According to r2SCAN+rVV10, triclinic barium beryllium aluminum iodide BaBeAlI7 (space group P1) has an ε_s of 5.7. At the DFT (r2SCAN) level, monoclinic potassium silver selenide KAg3Se2 (space group C2/m) shows an ε_s of 24.6. According to r2SCAN+rVV10, orthorhombic lithium trifluoroberyllate (space group Fmmm) has an ε_s of 2.9. According to r2SCAN+rVV10, orthorhombic Hg3Ta2(SO4)F10 (space group Fdd2) has an ε_s of 10.2. At the DFT (r2SCAN) level, rhombohedral ThGeWO7 (space group R3m) shows an ε_s of 5.8. According to DFT (r2SCAN), cubic CsKLiGaF6 (space group F-43m) has an ε_s of 15.1. At the DFT (r2SCAN) level, cubic francium magnesium fluoride FrMgF3 (space group Pm-3m) shows an ε_s of 9.0. At the DFT (r2SCAN) level, tetragonal SrUON2 (space group P4/mmm) shows an ε_s of 116.7. According to r2SCAN+rVV10, monoclinic tellurium(IV) oxide (space group P21/c) has an ε_s of 18.3. As measured, TeO2 (P41212) has a static permittivity of 23.4 (single crystal, 298 K). At the DFT (r2SCAN) level, tetragonal lutetium protactinium oxide LuPaO4 (space group I41/amd) shows an ε_s of 22.5. At the r2SCAN+rVV10 level, monoclinic HfClF3 (space group P21/m) shows an ε_s of 6.6. At the DFT (r2SCAN) level, monoclinic GeSi2O6 (space group P21/c) shows an ε_s of 4.9. At the DFT (r2SCAN) level, CaPb2TeO6 (space group R-3) shows an ε_s of 46.0. At the hybrid DFT (HSE06) level, xenotime yttrium(III) phosphate shows an ε_s of 8.6. In experiments on it, the static permittivity is 8.1 (xenotime, natural mineral). According to r2SCAN+rVV10, orthorhombic rubidium mercury telluride Rb2HgTe2 (space group Cmc21) has an ε_s of 13.1. According to DFT (r2SCAN), Ca3In2Si3O12 (space group Ia-3d) has an ε_s of 9.6. At the r2SCAN+D4 level, tetragonal holmium oxide chloride (space group P4/nmm) shows an ε_s of 15.1. According to r2SCAN+rVV10, orthorhombic ordered In0.5Al0.5Te (space group Pmn21) has an ε_s of 17.3. According to r2SCAN+rVV10, orthorhombic calcium tantalum oxynitride (space group P212121) has an ε_s of 76.5. According to r2SCAN+rVV10, hexagonal sodium tin arsenide NaSnAs (space group P63mc) has an ε_s of 14.6. According to r2SCAN+rVV10, monoclinic lutetium copper sulfide LuCuS2 (space group P21/c) has an ε_s of 18.0. According to r2SCAN+rVV10, Te3O5F2 (space group P21) has an ε_s of 14.7. According to r2SCAN+D4, monoclinic dichlorodioxomolybdenum(VI) (space group Cc) has an ε_s of 5.7. At the DFT (r2SCAN) level, NaIF4 (space group I4/mcm) shows an ε_s of 9.4. At the r2SCAN+D4 level, orthorhombic As2SO6 (space group P21212) shows an ε_s of 9.4. At the DFT (r2SCAN) level, Ra2MgF6 (space group I4/mmm) shows an ε_s of 11.4. According to r2SCAN+rVV10, skippenite (Bi2TeSe2) (space group R-3m) has an ε_s of 73.2. At the DFT (r2SCAN) level, ZnO (space group Pm-3n) shows an ε_s of 7.4. In the lab, ZnO (P63mc) shows a static permittivity of 8.5 (300 K). According to DFT (r2SCAN), monoclinic Mg(HCO2)2 (space group P21/c) has an ε_s of 4.9. At the DFT (r2SCAN) level, trigonal actinium hafnium oxide Ac2Hf3O9 (space group P-3c1) shows an ε_s of 33.6. According to DFT (r2SCAN), NaLi2Sb (space group F-43m) has an ε_s of 38.7. At the r2SCAN+rVV10 level, orthorhombic cesium nickel selenide Cs2Ni3Se4 (space group Fmmm) shows an ε_s of 9.1.